At the r2SCAN meta-GGA level, Al₂ZnS₄ (R3, #146) shows a net spin moment of 0.0 μ_B/atom.
According to r2SCAN meta-GGA, NiNa₂Br₄ (Pbam, #55) has a net spin moment of 0.0 μ_B/atom.
At the r2SCAN+rVV10 level, δ-AlO₂H (Pmn2₁, #31) shows a net spin moment of 0.0 μ_B/atom.
At the r2SCAN meta-GGA level, Sn₃Hf₅Ba (P6̄m2, #187) (remark: the magnetic order is undecided) shows a net spin moment of 0.2 μ_B/atom.
According to r2SCAN+U+rVV10, hexagonal InFeO₃ has a net spin moment of 0.0 μ_B/atom.
At the r2SCAN+rVV10 level, CrBi₂S₄ (Pm, #6) (remark: the magnetic order is undecided) shows a net spin moment of 0.1 μ_B/atom.
According to r2SCAN meta-GGA, FeTiAs (Pnma, #62) has a net spin moment of 0.0 μ_B/atom.
At the r2SCAN+U level, NaTlRhMo₂O₁₅P₃ (Pmn2₁, #31) shows a net spin moment of 0.0 μ_B/atom.
According to r2SCAN meta-GGA, GaPO₄ (Cmmm, #65) has a net spin moment of 0.0 μ_B/atom.
According to r2SCAN+rVV10, CuPdVP₂ (P4̄m2, #115) has a net spin moment of 0.0 μ_B/atom.
According to r2SCAN meta-GGA, Cu₂KCl₄F (P4/mmm, #123) has a net spin moment of 0.0 μ_B/atom.
At the r2SCAN meta-GGA level, RuLaSiO₅ (P2₁/c, #14) (remark: the magnetic order is undecided) shows a net spin moment of 0.1 μ_B/atom.
At the HSE06 hybrid DFT level, SrB₄O₇ (P4₁2₁2, #92) shows a net spin moment of 0.0 μ_B/atom.
According to r2SCAN meta-GGA, ZnInSnSb3 (P3m1) has a net spin moment of 0.0 μ_B/atom.
At the r2SCAN meta-GGA level, LiSr₂LaBe₂C₆O₁₈ (C2, #5) shows a net spin moment of 0.0 μ_B/atom.
According to r2SCAN+rVV10, WTe2 (P31m) has a net spin moment of 0.0 μ_B/atom.
According to r2SCAN meta-GGA, ZrB₃ (P6/mmm, #191) has a net spin moment of 0.0 μ_B/atom.
According to r2SCAN meta-GGA, Fe₄Nb₂ScLiP₄ (Pmma, #51) has a net spin moment of 0.0 μ_B/atom.
According to r2SCAN meta-GGA, Co₂MnB (Cm, #8) has a net spin moment of 0.0 μ_B/atom.
At the r2SCAN meta-GGA level, Ta2Ge (I4/mcm) shows a net spin moment of 0.0 μ_B/atom.
According to r2SCAN+rVV10, Ga₂Te (R3̄m, #166) has a net spin moment of 0.0 μ_B/atom.
At the r2SCANh level, AlBe₄O₄N (R3̄m, #166) shows a net spin moment of 0.0 μ_B/atom.
According to r2SCAN meta-GGA, Ga₂Mg₃N₄ (C2/c, #15) has a net spin moment of 0.0 μ_B/atom.
At the r2SCAN meta-GGA level, MoY₃N₅ (C2/m, #12) shows a net spin moment of 0.0 μ_B/atom.